At the PBEsol ΔSCF on r²SCAN+rVV10 geometries level, a surface Ir atom (bonded to O and 9 Ir, and to Hf of the adsorbate; 1.3 Å below the adsorbate-free surface's top heavy atom) beside reacted HfI4 (split into HfI3 (on Ir and O) and I (on Ir)) on p(2×2)-O/Ir(111) (0.25 ML, fcc hollow) (coverage 0.98 per nm²) (remark: its lab check passed, but had no case like this; other products may be lower) shows a binding energy of the Ir 4f7/2 photoemission line (zero at the Fermi level, calibrated using one measured line) of 60.68 eV and an Ir 4f7/2 BE shift from the substrate signal of -0.13 eV.